{"compound": "Ni23Y6", "space_group": "R3m, No. 160", "method": "DFT-r2SCAN", "enthalpy of formation [eV/atom]": -0.29}
{"compound": "Lu3TaO7", "space_group": "P-1", "method": "DFT-r2SCAN", "enthalpy of formation [eV/atom]": -3.66}
{"compound": "Ba2SnB6O6S6", "space_group": "R-3", "method": "DFT-r2SCAN", "enthalpy of formation [eV/atom]": -1.83}
{"compound": "WCa3Rb4O8", "space_group": "P63/mmc, No. 194", "method": "r2SCAN+rVV10", "enthalpy of formation [eV/atom]": -2.46}